Formula & Case & Method & Remark & Result \\
\hline
a-In-Zn-O (cation ratio In:Zn = 1:2) & Zn atom (bonded to 4 O; 3.61 Å from the defect) at an O vacancy holding two H (charge +2; as one H on metal and a hydroxyl; the missing O was bonded to 1 In and 3 Zn; nearest metals Zn at 1.9 Å, Zn at 2.0 Å, In at 2.2 Å, Zn at 2.2 Å and Zn at 2.8 Å) & r2SCAN meta-GGA & such values missed their lab check; a learned potential made the glass & ⁶⁷Zn NMR quadrupolar coupling parameter C_Q 36.1 MHz; EFG asymmetry parameter η 0.28 \\
amorphous In-Ga-Zn oxide (In:Ga:Zn = 1:3:6) & Zn atom (bonded to 4 O; to 5 O without the defect; 2.58 Å from the defect) at an O vacancy holding one H (charge +1; as H on metal; the missing O was bonded to 1 Ga and 3 Zn; nearest metals Ga at 1.7 Å, Zn at 2.0 Å, Zn at 2.1 Å, Zn at 2.6 Å and Zn at 3.4 Å) & r2SCAN meta-GGA & such values missed their lab check; a learned potential made the glass & ⁶⁷Zn NMR quadrupolar coupling parameter C_Q 13.5 MHz; EFG asymmetry parameter η 0.13 \\
amorphous Ga-Zn oxide (Ga:Zn = 1:2) & Zn atom (bonded to 4 O; 2.76 Å from the defect) at interstitial H (charge -1; as a hydroxyl; nearest metals Ga at 2.3 Å, Zn at 2.4 Å, Ga at 2.6 Å, Ga at 2.7 Å and Zn at 2.8 Å) & LAK on r2SCAN geometries & such values missed their lab check; a learned potential made the glass; it may ionize in a larger cell; metals trap two of the electrons, and in HSE06 such forms are almost never as stable as charge +1 & ⁶⁷Zn NMR quadrupolar coupling parameter C_Q -7.1 MHz \\
a-Ga-Zn-O (cation ratio Ga:Zn = 1:5) & Zn atom (bonded to 5 O at 2.04 to 2.12 Å), defect-free, melt-quenched sample 5 & r2SCAN meta-GGA & such values missed their lab check; a learned potential made the glass & ⁶⁷Zn NMR quadrupolar coupling parameter C_Q 11.8 MHz; EFG asymmetry parameter η 0.68 \\
amorphous In-Ga-Zn oxide (In:Ga:Zn = 2:1:3) & Zn atom (neighbours O at 1.90, 1.98, 1.99 and 2.04 Å; nearest metal Zn at 2.82 Å; 2.39 Å from the defect) at an O vacancy (charge +2; the missing O was bonded to 2 In and 1 Zn; nearest metals Zn at 2.4 Å, Zn at 2.6 Å, In at 2.7 Å, In at 3.0 Å and In at 3.1 Å) & LAK on r2SCAN geometries & such values missed their lab check; a learned potential made the glass & ⁶⁷Zn NMR quadrupolar coupling parameter C_Q -21.4 MHz; EFG asymmetry parameter η 0.15 \\
a-In-Zn-O (cation ratio In:Zn = 1:3) & Zn atom (bonded to 4 O; 3.03 Å from the defect) (the higher in coupling of 2 such) at an O vacancy (charge 0; the missing O was bonded to 4 Zn; nearest metals Zn at 1.2 Å, Zn at 1.5 Å, Zn at 2.6 Å, Zn at 3.0 Å and Zn at 3.0 Å) & HSE06 on r2SCAN geometries & such values missed their lab check; a learned potential made the glass; it may ionize in a larger cell; includes a lasting rearrangement of the glass & ⁶⁷Zn NMR quadrupolar coupling parameter C_Q 25.3 MHz \\
a-In-Zn-O (cation ratio In:Zn = 1:5) & Zn atom (bonded to 4 O; 3.93 Å from the defect) at an O vacancy (charge 0; the missing O was bonded to 1 In and 3 Zn; nearest metals Zn at 1.3 Å, Zn at 1.5 Å, Zn at 2.1 Å, In at 2.6 Å and In at 3.4 Å) & r2SCAN meta-GGA & such values missed their lab check; a learned potential made the glass; includes a lasting rearrangement of the glass & ⁶⁷Zn NMR quadrupolar coupling parameter C_Q -12.4 MHz; EFG asymmetry parameter η 0.24 \\
a-InGaZnO$_{4}$ & Zn atom (bonded to 4 O; 2.86 Å from the defect) at an O vacancy (charge +2; the missing O was bonded to 2 Ga and 1 Zn; nearest metals Zn at 2.1 Å, Ga at 2.4 Å, Zn at 2.9 Å, Ga at 2.9 Å and In at 3.1 Å) & LAK on r2SCAN geometries & such values missed their lab check; a learned potential made the glass & ⁶⁷Zn NMR quadrupolar coupling parameter C_Q -15.1 MHz \\